amorphous SiO2 with 4.1 OH per nm², band of the O-H stretch of hydrogen-bonded OH bonded to Hf and Si (one mode per cell) at the reacting site before the step O-H* + O-HfI3* → (O)2HfI2* + HI (earlier: HfI4 binds at O-H and loses I as HI), 1.5 nm² cell
functional: PBEsol
remark: one small patch, and a learned potential made the glass
mean bond distance of the stretching bonds: 0.996 angstrom